Calculations on the oxidative attack of aqueous HO₂⁻ on the Ge–Si bond of the Ge(SiH₃)₂F–SiH₃ cluster model of SiGe (3 additional explicit water molecules, 1 M etchant, stepwise oxidation) with r2SCAN-D4/SMD//B3LYP-D4 (remark: this method missed its lab check; no saddle was found, so a constrained structure stands in for it) yield an activation free energy from the separated reactants to the first transition state (Si–O bond formation) at 25 °C of 19.8 kJ/mol.

With ωB97M-V/SMD//B3LYP-D4, we obtain for the aqueous oxidation of the Si-H bond of SiH-H on an edge of a ten-atom cage cut from silicon and capped with H, as on a (100) face (a cluster model of silicon) by H2O2 (3 additional explicit water molecules, 1 M etchant, stepwise oxidation) (remark: this method missed its lab check; in ωB97M-V/SMD it lies below a neighboring minimum, so is no barrier from that side) a free energy of TS1 with respect to the isolated reactants at 25 °C (Si–O formation with 2 H transfers) of 101.5 kJ/mol.

Calculations on the reaction of Si(SiH₃)(OH)₂-SiH₃ with H₂O₂/HCl in water (Si-Si bond oxidation, silicon cluster model) (multi-step oxidation pathway, 3 extra explicit waters, 1 mol L⁻¹ pre-associated etchant) with LC-ωPBE-D3(BJ)/SMD//B3LYP-D4 (remark: this method missed its lab check; in ωB97M-V/SMD it lies below a neighboring minimum, so is no barrier from that side) yield a free energy of TS1 (Si–O formation with H transfer) relative to the isolated reactants at 25 °C of 52.7 kJ/mol.

With ωB97M-V/SMD//B3LYP-D4, we obtain for Si–Si bond breaking by F⁻ attack on SiH₂F-SiH₃ in water (cluster model for Si) (3 extra explicit H2O, [etchant] = 1 M, associative pathway) (remark: this method missed its lab check; no saddle was found, so a constrained structure stands in for it) an activation free energy from the separated reactants to the first transition state (Si–F bond formation) at 25 °C of 30.5 kJ/mol and a ΔG(isolated reactants → TS3) at 25 °C with the Si-O bond forming in TS3 of 60.4 kJ/mol.

Calculations on the aqueous cleavage of the Si-O bond of SiH3-OSiH3 (a cluster model of hydrogen silsesquioxane) by acid hydrolysis with H3O⁺ (3 extra explicit H2O, [etchant] = 1 M, associative pathway) with r2SCAN-D4/SMD//B3LYP-D4 (remark: this method missed its lab check; no saddle was found, so a constrained structure stands in for it; in ωB97M-V/SMD it lies below a neighboring minimum, so is no barrier from that side; probably too high, as the hydronium must stay beside the bond) yield an activation free energy from the separated reactants to the first transition state (Si–O bond formation) at 25 °C of 71.3 kJ/mol.

With ωB97M-V/C-PCM//B3LYP-D4, we obtain for the aqueous cleavage of the Si-O bond of Si(OSiH3)2(SiH3)-OSiH3 (a cluster model of silicon's native oxide) by F⁻ (3 extra explicit H2O, [etchant] = 1 M, associative pathway) (remark: this method missed its lab check; in ωB97M-V/SMD it lies below a neighboring minimum, so is no barrier from that side) an activation free energy from the separated reactants to the first transition state (Si–F bond formation) at 25 °C of 35.1 kJ/mol.

With PBE0-D3(BJ)/SMD//B3LYP-D4, we obtain for the Si-Si bond-breaking attack of HF₂⁻(aq) on the Si(SiH₃)F₂-SiH₃ cluster model of silicon (3 extra explicit H2O, [etchant] = 1 M, associative pathway) (remark: this method missed its lab check; in ωB97M-V/SMD it lies below a neighboring minimum, so is no barrier from that side; the vibrations don't confirm a saddle) an activation free energy from the separated reactants to the first transition state (Si–F bond formation) at 25 °C of 23.9 kJ/mol.

With LC-ωPBE-D3(BJ)/SMD//B3LYP-D4, we obtain for the aqueous cleavage of the Si-O bond of SiH-O at a corner of the cage Si4O6, whose other corners bear H (a cluster model of hydrogen silsesquioxane) by OH⁻ (3 extra explicit H2O, [etchant] = 1 M, associative pathway) (remark: this method missed its lab check; no saddle was found, so a constrained structure stands in for it) an activation free energy from the separated reactants to the first transition state (Si–O bond formation) at 25 °C of 47.1 kJ/mol.

With PBE0-D3(BJ)/SMD//B3LYP-D4, we obtain for the wet-etch reaction in which liquid water breaks the Si-Si bond of silicon modeled as a SiH(SiH₃)(OH)-SiH₃ cluster (pure water, 3 explicit water molecules added, via the associative pathway) (remark: this method missed its lab check; in ωB97M-V/SMD it lies below a neighboring minimum, so is no barrier from that side) a free energy of TS1 with respect to the isolated reactants at 25 °C (Si–O formation with 2 H transfers) of 79.6 kJ/mol.

With ωB97M-V/SMD//B3LYP-D4, we obtain for F⁻-induced Si–O scission of SiF₃-OSi(NH₂)₃ (SiON cluster model) in water (3 extra explicit H2O, [etchant] = 1 M, associative pathway) (remark: this method missed its lab check; no saddle was found, so a constrained structure stands in for it; in ωB97M-V/SMD it lies below a neighboring minimum, so is no barrier from that side) an activation free energy from the separated reactants to the first transition state (Si–F bond formation) at 25 °C of 34.3 kJ/mol.

Calculations on water-induced Ge–Si bond scission in aqueous GeH(SiH₃)F-SiH₃ (a molecular model of SiGe) (pure water, 3 explicit water molecules added, via the associative pathway) with ωB97M-V/C-PCM//B3LYP-D4 (remark: this method missed its lab check; no saddle was found, so a constrained structure stands in for it) yield an activation free energy from the separated reactants to the first transition state (Ge–O bond formation) at 25 °C of 28.5 kJ/mol.

With ωB97M-V/C-PCM//B3LYP-D4, we obtain for the oxidative attack of aqueous peroxyacetic acid on the Ge–Si bond of the Ge(OSiH₃)₃-SiH₃ cluster used to model SiGe below its native oxide (3 additional explicit water molecules, 1 M etchant, stepwise oxidation) (remark: this method missed its lab check; no saddle was found, so a constrained structure stands in for it) an activation free energy from the separated reactants to the first transition state (Si–O bond formation) at 25 °C of 43.5 kJ/mol.